DFT results

Ti-Zn-Ga compound Ti$_2$ZnGa [P4/mmm]
functional: r²SCAN
lattice constant a: 4.002 Å
lattice constant c: 3.822 Å

InGa3Al3N7 [R3m]
functional: r²SCAN
lattice constant a: 3.186 Å
lattice constant c: 55.08 Å